{"compound": "otherwise bare GaSb(110)", "system": "reaction CH3* → CH3(g) (desorption of a radical) at a surface Ga atom, with a bare neighbouring Sb atom, 1.58 nm² surface cell", "method": "r²SCAN+rVV10", "remark": "not checked against measurements", "desorption energy [eV]": 1.50}
{"compound": "gas-phase DEA reaction SnFBr3 + e⁻ → SnBr3 + F⁻", "method": "PBE0-D3(BJ)//ωB97X-D3(BJ)", "remark": "not checked against measurements", "0 K thermochemical threshold energy [eV]": 1.13}